Task: estimate the PBEsol result for VNbO4 (I41md) (no spin) (remark: doubtful).
Answer: energy relative to the ferromagnetic start 251.0 meV per V atom

Task: estimate the vdW-DF result for WHfV2O8 (Cmmm) (spins alternating (001) planes) (remark: doubtful: it includes the strain energy of another functional's geometry).
Answer: energy relative to the ferromagnetic start 150.5 meV per V atom

Q: What does LAK give for ordered WVSe1.5Te2.5 (P3m1) (spins alternating (0001) planes) (remark: doubtful: it includes the strain energy of another functional's geometry)?
A: The energy relative to the ferromagnetic start is 0.22 meV per V atom.

Task: estimate the WC result for corundum-type divanadium trioxide (no spin) (remark: doubtful: it includes the strain energy of another functional's geometry).
Answer: energy relative to the ferromagnetic start 82.69 meV per V atom

Task: estimate the LDA result for PbVO3 (P4mm) (no spin) (remark: doubtful: it includes the strain energy of another functional's geometry).
Answer: energy relative to the ferromagnetic start -296.7 meV per V atom

Q: What does revPBE give for LiVF4 (I41/a) (no spin) (remark: doubtful: it includes the strain energy of another functional's geometry)?
A: The energy relative to the ferromagnetic start is 1097 meV per V atom.

Task: estimate the PBE result for CaVS3 (P4mm) (no spin) (remark: doubtful).
Answer: energy relative to the ferromagnetic start 115.0 meV per V atom

Q: What does revTPSS give for BaVSe3 (P63/mmc) (no spin) (remark: doubtful: it includes the strain energy of another functional's geometry)?
A: The energy relative to the ferromagnetic start is 133.9 meV per V atom.

Q: What does AM05+U give for VSeO4 (P21/c) (no spin) (remark: doubtful: it includes the strain energy of another functional's geometry)?
A: The energy relative to the ferromagnetic start is 579.7 meV per V atom.

Task: estimate the RPBE result for WVO4 (Pmma) (no spin) (remark: doubtful: it includes the strain energy of another functional's geometry).
Answer: energy relative to the ferromagnetic start 271.9 meV per V atom

Q: What does HSE03 give for CsVI3 (P63/mmc) (no spin) (remark: doubtful: it includes the strain energy of another functional's geometry)?
A: The energy relative to the ferromagnetic start is 3003 meV per V atom.

Task: estimate the vdW-DF-cx result for SbVS4 (P63/mmc) (spins alternating (0001) planes) (remark: doubtful: it includes the strain energy of another functional's geometry).
Answer: energy relative to the ferromagnetic start 2.00 meV per V atom

Task: estimate the TPSS result for V2STe2 (P-6m2) (spins alternating (11-20) planes) (remark: doubtful: it includes the strain energy of another functional's geometry).
Answer: energy relative to the ferromagnetic start -12.60 meV per V atom

Task: estimate the PW91 result for cubic SrVO3 (no spin) (remark: doubtful: it includes the strain energy of another functional's geometry).
Answer: energy relative to the ferromagnetic start 11.17 meV per V atom

Task: estimate the PBE result for Li2VO3 (Cc) (no spin).
Answer: energy relative to the ferromagnetic start 128.6 meV per V atom

Task: estimate the WC result for LiLaVAs2 (Pmmm) (no spin) (remark: doubtful: it includes the strain energy of another functional's geometry).
Answer: energy relative to the ferromagnetic start 221.9 meV per V atom